Computed values

PBEsol predicts that tetragonal H2 Mg1 Ni1 (space group P4/mmm, No. 123) (+2% equibiaxial strain in (001)) (remark: doubtful) has an E_strained − E_unstrained of 4.915 meV per atom and an average in-plane stress (tensile positive) of 5.054 GPa.
MACE-MPA-0 (machine-learned potential) predicts that Pb2SSe (space group P4/mmm) (+2% uniaxial strain along [001]) has an E_strained − E_unstrained of 3.322 meV per atom and a uniaxial stress σ (positive in tension) of 1.770 GPa.
MACE-MPA-0 (machine-learned potential) predicts that InGa7P5As3 (space group Cm) (+2% uniaxial strain along [010], other dimensions held) has an E_strained − E_unstrained of 3.587 meV per atom and a uniaxial stress σ (positive in tension) of 2.495 GPa.
PBEsol predicts that rhombohedral ordered Sc0.5In0.5N (space group R-3m, No. 166) (+1% equibiaxial strain in (0001)) has an E_strained − E_unstrained of 3.021 meV per atom and an average in-plane stress (tensile positive) of 4.230 GPa.
PBE+D3 gives ThCr2Si2-type BaCu2S2 ([100] axis strained uniaxially by +2%) an E_strained − E_unstrained of 2.708 meV per atom and a uniaxial stress σ (positive in tension) of 2.260 GPa.
SevenNet-l3i5 (machine-learned potential) predicts that monoclinic ordered W0.75Mo0.25Ge0.25Si1.75 (space group Cm, No. 8) (+3.6% equibiaxial strain in (001)) has an E_strained − E_unstrained of 37.04 meV per atom and an average in-plane stress (tensile positive) of 11.02 GPa.
MEAM (force field) predicts that rhombohedral Co1 Fe2 Ni2 (space group R-3m, No. 166) (+1.5% equibiaxial strain in (0001)) has an E_strained − E_unstrained of 5.149 meV per atom and an average in-plane stress (tensile positive) of 4.680 GPa.
rigid-ion Morse (force field) gives Zn4GeSiO8 (space group I-4) (-0.75% uniaxial strain along [001]) an E_strained − E_unstrained of 0.138 meV per atom and a uniaxial stress σ (positive in tension) of -0.499 GPa.
PET-OMAD-S (machine-learned potential) predicts that rhombohedral ordered ZnSn0.5Ge0.5O3 (space group R3, No. 146) (-2% equibiaxial strain in (0001)) has an E_strained − E_unstrained of 10.29 meV per atom and an average in-plane stress (tensile positive) of -7.807 GPa.
PET-OMAD-S (machine-learned potential) gives trigonal ordered Cd0.5Hg0.5S0.5Se0.5 (space group P3m1, No. 156) (-3% equibiaxial strain in (0001)) an E_strained − E_unstrained of 13.18 meV per atom and an average in-plane stress (tensile positive) of -2.641 GPa.
r2SCAN gives tetragonal Ba2 O6 Sn1 Ti1 (space group P4/mmm, No. 123) (+3% equibiaxial strain in (001)) an E_strained − E_unstrained of 21.98 meV per atom and an average in-plane stress (tensile positive) of 8.566 GPa.
PBEsol predicts that 2H-Ge (-2.4% equibiaxial strain in (10-10)) has an E_strained − E_unstrained of 13.20 meV per atom and an average in-plane stress (tensile positive) of -3.873 GPa.
PET-OMAD-S (machine-learned potential) predicts that TiNiSi2 (space group P4/mmm) (+1.5% biaxial strain in the (110) plane) has an E_strained − E_unstrained of 5.208 meV per atom and an average in-plane stress (tensile positive) of 4.375 GPa.
Stillinger-Weber (force field) predicts that monoclinic Hg6 S2 Se1 Te3 (space group Cm, No. 8) ((001) in-plane biaxial strain of +2%, no out-of-plane cell relaxation) has an E_strained − E_unstrained of 8.001 meV per atom and an average in-plane stress (tensile positive) of 2.093 GPa.
GFN1-xTB (tight binding) predicts that orthorhombic ordered Si0.5Ge0.5 (space group Ama2, No. 40) ([001]–[010] shear strain: +4.5%) has an E_strained − E_unstrained of 7.067 meV per atom and a shear stress component of 2.166 GPa.
PET-MAD-S 1.6 (machine-learned potential) predicts that trigonal Al2 K2 O7 Sb2 (space group P-3m1, No. 164) ([1-100]–[0001] shear strain: +2.4%) has an E_strained − E_unstrained of 0.291 meV per atom and a shear stress component of 0.239 GPa.
rigid-ion Morse (force field) predicts that Ba2SrTi3O9 (space group Cm) (+2.25% biaxial strain in the (001) plane) (remark: doubtful) has an E_strained − E_unstrained of 8.207 meV per atom and an average in-plane stress (tensile positive) of 4.476 GPa.
SevenNet-0+D3(BJ) (machine-learned potential) gives trigonal ordered GaTe0.25Se0.25S0.5 (space group P3m1, No. 156) (+1.6% equibiaxial strain in (0001)) an E_strained − E_unstrained of 2.725 meV per atom and an average in-plane stress (tensile positive) of 1.136 GPa.
SevenNet-l3i5 (machine-learned potential) predicts that Pt2GeSi (space group P21/m) (+3.38% shear strain between [010] and [001]) has an E_strained − E_unstrained of 1.581 meV per atom and a shear stress component of 0.912 GPa.
PBE predicts that tetragonal N2 Nb1 Ti1 (space group P4/mmm, No. 123) ([001] axis strained uniaxially by -0.8%) has an E_strained − E_unstrained of 1.148 meV per atom and a uniaxial stress σ (positive in tension) of -4.679 GPa.
PBE gives a sheet of As4Se3S3 (+2% uniaxial strain along a shortest lattice vector) an E_strained − E_unstrained of -0.019 meV per atom and a 2D uniaxial stress σ (positive in tension) of 0.087 N/m.
optB88-vdW predicts that cubic S3 W1 (space group Pm-3m, No. 221) (+2.4% equibiaxial strain in (111)) (remark: doubtful) has an E_strained − E_unstrained of 9.448 meV per atom.
PBEsol gives Nd2V2O7 (space group Fd-3m) (+3% biaxial strain in the (001) plane, other dimensions held) (remark: doubtful) an E_strained − E_unstrained of 27.75 meV per atom.
PBEsol predicts that rhombohedral N2 Si1 Zn1 (space group R-3m, No. 166) ([0001]–[11-20] shear strain: +1.8%) has an E_strained − E_unstrained of 0.564 meV per atom and a shear stress component of 1.168 GPa.